{"formula": "HgZnS2 (11-20)", "sg": "P3m1", "case": "5.9 Å film", "xc": "HSE06@PBE", "E_vac − E_VBM [eV]": 6.65}
{"formula": "KCNS (010)", "sg": "Pbcm", "case": "16.4 Å film", "xc": "HSE06@PBE", "CBM depth below vacuum [eV]": 1.29}
{"formula": "Al3GaTe2Se2", "sg": "C2", "xc": "r2SCAN", "density of states within about 0.4 eV of the Fermi energy [states/eV per atom]": 0.089}
{"formula": "NaBiF4", "sg": "R-3m", "xc": "PBEsol+D3(BJ)", "formation energy per atom [eV/atom]": -2.64}
{"formula": "Al3B5N8", "sg": "Cm", "xc": "PBEsol", "atomic volume [Å³/atom]": 7.5}
{"formula": "Sn3GeO8", "sg": "Immm", "case": "neutral Sn monovacancy (site 2 of 2), 24-atom cell", "xc": "PBE0", "calculated energy of the lowest unoccupied state relative to the highest occupied state [eV]": 1.948, "M_tot per cell [μ_B]": 4, "largest on-site spin moment [μ_B]": 0.727}
{"formula": "PTaC2", "sg": "R3m", "xc": "PBEsol", "formation energy per atom [eV/atom]": 0.34}
{"formula": "rock-salt ZnO (110)", "case": "7.6 Å film", "xc": "PET-OMat-S (machine-learned potential)", "specific surface energy [J m-2]": 1.41}
{"formula": "wurtzite GaP", "sg": "P63mc", "case": "neutral Ga vacancy, under -1.5% of biaxial strain in the (0001) plane, 36-atom cell", "xc": "PBE", "mean radial displacement of the defect's first coordination shell (positive outward) [Å]": -0.184, "maximum host-atom displacement [Å]": 0.206}
{"formula": "MgZnO2 (010)", "sg": "Cm", "case": "6.5 Å film", "xc": "PBEsol", "E_vac − E_VBM [eV]": 5.73}
{"formula": "wurtzite MgO", "sg": "P63mc", "case": "(11-20) surface, 16.5 Å film", "experiment": "MgO (Fm-3m): electron affinity 1 eV", "xc": "PW91", "CBM depth below vacuum [eV]": 2.39}
{"formula": "W2Pt3Au3", "sg": "P4mm", "xc": "EAM (force field)", "atomic volume [Å³/atom]": 16.8}